* orthorhombic Li<sub>2</sub>MnS<sub>2</sub> [Ibam]: DFT-r2SCAN density 2.53 g/cm³, energy above competing phases 63 meV/atom, cohesive energy 3.75 eV/atom
* CuFeO(AsO4) [C2/c]: r2SCAN+rVV10 theoretical least direct gap 1.40 eV
* Ba3Se2Cl2 [R-3m]: DFT-HSE06 theoretical least direct gap 3.82 eV
* trigonal BiGeSbO<sub>6</sub> [P312]: DFT-HSE06 volume 12.7 Å³ per atom